optPBE-vdW gives BaMnO3 (R3m) a maximum atom-resolved spin moment of 2.554 μ_B. As measured, BaMnO3 (hexagonal, P63/mmc) has an ordered moment of 3 μB (for Mn, 1.8 K). r²SCAN predicts that Mg2ZnCd2O5 (Cm) (remark: doubtful) has a hole effective mass (harmonic mean over directions) of 0.840 m₀. SevenNet-0 (machine-learned potential) predicts that Y5CS5 (C2/m) has a bulk modulus K of 76 GPa. r²SCAN gives SrAgAuSnS4 (C2) a volume per atom of 25.0 Å³/atom. PBEsol predicts that MgYAuCu (F-43m) has a bulk modulus K of 87 GPa. HSE06 predicts that TlNbOBr4 (C2) has a computed smallest valence-to-conduction band gap at the same k-point of 2.120 eV. PBEsol predicts that the (110) surface of PuRu (Pm-3m) (4.7 Å film) (remark: doubtful) has a surface energy γ of 1.35 J/m^2. HSE06 predicts that the (10-10) surface of CoAl6Ge2 (P-62m) (t_film = 11.5 Å) has a computed band-gap energy of 0.00 eV. MS1 predicts that YBiO3 (R-3) has a volume per atom of 15.7 Å³/atom. MACE-MPA-0 (machine-learned potential) predicts that the neutral N interstitial (N_i) in MnFe2PtNi12 (I4/mmm) (relative to the pure elements, supercell of 32 atoms) has a formation enthalpy of 0.49 eV. HSE06+D3(BJ) predicts that a neutral S vacancy (V_S) (next to 3 Hf) in HfPt2S2Se4 (P3m1) (relative to the pure elements, supercell of 36 atoms) (remark: doubtful: it includes the strain energy of another functional's geometry) has a formation enthalpy of 5.07 eV. TM gives Cd substituting for As in Cu3AsS4 (I-42m) (1 in 4) a density of states N(E) averaged over approximately EF ± 0.4 eV of 0.449 states/eV per atom. PBEsol gives a C substitutional on N (C_N) (site 3 of 4) in Y3Sc3In2N8 (R-3m) (1/24 substitution) (remark: doubtful) a substitutional energy of 3.49 eV. PBEsol+DMFT predicts that TiTaSn4 (I4/mcm) has a largest long-lived d-shell local moment in the paramagnetic state of 0.257 μ_B and a largest equal-time local magnetic moment of any d shell of 1.625 μ_B. PBEsol gives the (010) surface of Rb2H2Te (C2/c) (5.9 Å film) a surface energy γ of 0.18 J/m^2. r²SCAN predicts that the (101) surface of VMo4Ge3 (I4/mcm) (t_film = 4.3 Å) has a density of states N(E) averaged over approximately EF ± 0.2 eV of 0.514 states/eV per atom.